First-principles data

Q: What does DFT-PBE give for rock-salt CaS (space group Fm-3m) (-0.75% biaxial strain in the (001) plane)?
A: The lowest Γ-point phonon frequency excluding acoustic modes (imaginary reported as negative) is 209.1 cm⁻¹, the direction-averaged optical dielectric constant is 5.051, the zero-frequency electronic refractive index (directional average) is 2.248 and the refractive index difference n_e − n_o is -0.007.